We ran DFT (r2SCAN) on tetragonal Rb<sub>2</sub>NaHoF<sub>6</sub> (I4/m) and found that its NN Ho–F separation is 2.15 Å, its NN Na–F separation is 2.27 Å and its NN Rb–F separation is 2.96 Å. When orthorhombic LuY<sub>7</sub>O<sub>12</sub> (I2<sub>1</sub>2<sub>1</sub>2<sub>1</sub>) is calculated with DFT (r2SCAN), the one-dimensional rms displacement of Lu atoms at 0 K is 0.029 Å, the one-dimensional rms displacement of Y atoms at 0 K is 0.034 Å and the one-dimensional rms displacement of O atoms at 0 K is 0.054 Å. When rhombohedral LiNbO<sub>2</sub> (R3m) (for T = 600 K) is calculated with DFT (r2SCAN), the lattice thermal conductivity (κ<sub>l</sub>) along [100] is 11 W/mK, the lattice thermal conductivity along the b axis is 11 W/mK and the c-axis lattice thermal conductivity is 3.1 W/mK. We ran r²SCAN+rVV10 on orthorhombic ordered Sr<sub>0.25</sub>Ca<sub>0.75</sub>Te (Cmmm) and found that its specific isochoric heat capacity c<sub>v</sub> at T = 298 K is 0.269 J g⁻¹ K⁻¹. When cubic ZrHg<sub>3</sub> (Pm-3m) is calculated with PBEsol + spin-orbit coupling, the Tc with μ* = 0.10 is 1.3 K and the Tc with μ* = 0.16 is 0.46 K. When hole carriers in tetragonal Y<sub>2</sub>CdGe<sub>2</sub> (P4/mbm) is calculated with r²SCAN + spin-orbit coupling (remark: The undoped crystal's own electrons and holes change the coefficient by 10 μV/K or more up to 10²¹ per cm³ at 300 K, up to 10²¹ at 600 K and up to 10²¹ at 900 K, and the second set's often at heavier doping and lower temperature too. Those values, of which some even have their sign reversed, hang on the overlap, and on giving electrons and holes the same relaxation time. r2SCAN can close a real gap. HSE06 gives these bands no gap), the thermoelectric power at 300 K and a carrier density of 1e+18 cm⁻³ is -1 μV/K, the thermoelectric power at 300 K and a carrier density of 1e+19 cm⁻³ is -1 μV/K, the thermoelectric power at 300 K and a carrier density of 1e+20 cm⁻³ is -1 μV/K and the thermoelectric power at 300 K and a carrier density of 1e+21 cm⁻³ is 0 μV/K. We ran HSE06 + spin-orbit coupling on free carriers (electrons) in monoclinic NbO<sub>2</sub> (P2<sub>1</sub>/c) and found that its maximum power factor per unit relaxation time (PF/τ) at 300 K is 18 ×10¹⁰ W/(m K² s), its maximum power factor per unit relaxation time (PF/τ) at 600 K is 28 ×10¹⁰ W/(m K² s) and its maximum power factor per unit relaxation time (PF/τ) at 900 K is 35 ×10¹⁰ W/(m K² s). We ran r²SCAN+rVV10 on beta-NaFeO2-type LiInSe<sub>2</sub> and found that its averaged Li self-IFC is 45 N/m, its averaged In self-IFC is 146 N/m and its averaged Se self-IFC is 112 N/m.